Relaxed structures from a DFT study of Al on Ti's site next to a vacancy of O in SrTiO3 (I4/mcm); on the O site with 2 Ti at 1.96 Å and 4 Sr at 2.76 Å

They can include metastable forms, forms that only their symmetry keeps from distorting, and reference structures, such as a clean host or a free molecule. Many lattices were held, and may come from another functional. Learned potentials proposed many of the starting structures, and made any amorphous part.

A supercell with the defect (1 Al, 77 O, 26 Sr and 25 Ti atoms, charge +1), relaxed in r2SCAN:
129
Lattice="11.0356 -5.5178 0 8.2767 8.2767 3.913 -2.7588 2.759 11.7386" pbc="T T T"
O 8.261 -2.711 1.934
O 5.556 -0.002 1.934
O 11.037 0.007 1.938
O 2.802 2.79 1.936
Sr 11.046 -2.687 1.972
Sr 2.848 0.012 1.971
Sr 8.274 -0.011 1.968
Sr 5.513 2.768 1.972
O 9.719 -4.166 3.724
O 1.363 1.332 3.723
O 12.411 4.142 3.837
Ti 8.277 -2.768 3.918
O 4.139 -1.361 3.894
O 6.907 -1.395 3.922
O 9.665 -1.368 3.902
O 12.415 -1.394 3.899
Ti 5.521 -0.002 3.943
Ti 11.03 0.008 3.942
O 4.163 1.386 3.888
O 6.926 1.369 3.889
O 9.686 1.402 3.912
O 12.445 1.369 3.876
O 15.203 1.397 3.934
Ti 2.786 2.788 3.919
Ti 8.262 2.758 3.928
Ti 13.756 2.784 3.931
O 4.137 4.147 3.894
O 6.902 4.137 3.858
O 15.188 4.143 3.903
O 9.648 4.171 3.895
Ti 5.558 5.588 3.95
Ti 10.97 5.576 3.984
O 6.976 6.947 4.014
O 9.608 6.979 4.075
O 8.342 -2.812 5.822
O 2.743 2.707 5.838
O 5.525 5.467 5.846
Sr 11.046 -2.713 5.905
Sr 2.809 0.014 5.927
O 5.526 0.021 5.856
Sr 8.275 0.001 5.879
O 11.07 0.014 5.855
Sr 13.798 0.007 5.878
Sr 5.511 2.767 5.881
O 8.27 2.773 5.851
Sr 11.025 2.763 5.891
O 13.755 2.788 5.857
Sr 16.476 2.76 5.874
Sr 8.26 5.448 5.877
O 11.11 5.465 5.853
Sr 13.797 5.515 5.884
O 9.619 6.929 7.59
O 6.937 6.951 7.628
Ti 8.269 -2.777 7.822
O 6.942 -1.37 7.755
O 9.687 -1.389 7.773
Ti 11.022 -0.005 7.849
O 1.377 1.393 7.817
O 4.153 1.365 7.843
O 6.903 1.392 7.822
O 9.661 1.376 7.802
O 12.41 1.395 7.846
O 15.175 1.376 7.773
O 4.168 4.131 7.804
O 9.675 4.142 7.804
O 15.199 4.128 7.796
O 1.41 4.157 7.806
O 6.925 4.161 7.836
Ti 5.516 5.526 7.832
Ti 11.022 5.524 7.85
Ti 5.527 -0.012 7.853
Ti 2.757 2.759 7.856
Ti 8.269 2.756 7.852
Ti 13.777 2.756 7.858
O 12.427 4.167 7.88
Ti 8.295 8.28 7.989
O 5.562 5.598 9.741
O 10.95 5.622 9.747
O 8.305 -2.756 9.753
O 5.597 -0.074 9.779
Sr 2.771 0 9.831
Sr 8.283 0.004 9.79
O 10.996 -0.045 9.783
Sr 5.522 2.742 9.803
Sr 11.024 2.738 9.812
O 13.848 2.743 9.768
Sr 0.016 2.772 9.802
O 2.759 2.768 9.76
O 8.308 2.757 9.766
Sr 2.742 5.509 9.81
Sr 8.266 5.472 9.832
Sr 13.789 5.512 9.794
Sr 5.47 8.272 9.823
O 8.319 8.253 9.767
Al 8.283 -2.76 11.535
O 1.388 1.384 11.722
O 4.168 1.383 11.685
O 6.928 1.358 11.709
O 9.674 1.384 11.728
O 12.434 1.377 11.714
O 1.375 4.13 11.724
O 6.895 4.127 11.692
O 12.408 4.143 11.654
O 4.145 4.162 11.685
O 9.655 4.16 11.717
O 15.181 4.159 11.706
O 6.935 6.896 11.736
O 12.445 6.889 11.709
O 6.908 9.646 11.688
Ti 5.578 -0.065 11.777
Ti 10.988 -0.069 11.78
Ti 2.788 2.73 11.756
Ti 8.279 2.749 11.762
Ti 13.763 2.738 11.756
Ti 5.517 5.514 11.762
Ti 11.024 5.522 11.771
O 4.166 6.919 11.752
O 9.675 6.935 11.806
O 6.967 -1.457 11.875
O 9.595 -1.431 11.858
Ti 8.268 8.286 11.852
Sr 11.045 2.758 13.721
O 13.809 2.826 13.686
O 5.549 5.503 13.671
Sr 8.265 5.517 13.733
O 11.091 5.495 13.673
Sr 13.778 5.508 13.704
Sr 5.488 8.264 13.707
O 8.211 8.365 13.715
